DFT results

According to transition-state theory on PBEsol, a single Cu adatom at a square-microfacet (A-type) step on the Zr(0001) surface (remark: the same calculation in r2SCAN+rVV10 missed its lab check on barriers; the prefactor is assumed, and may be tenfold off) has a frequency per pathway of exchange descent at the step edge at 25 °C of 5.4e+08 s⁻¹, a frequency per pathway of exchange descent at the step edge at 100 °C of 2.8e+09 s⁻¹, a frequency per pathway of exchange descent at the step edge at 250 °C of 1.8e+10 s⁻¹ and a frequency per pathway of exchange descent at the step edge at 400 °C of 5e+10 s⁻¹.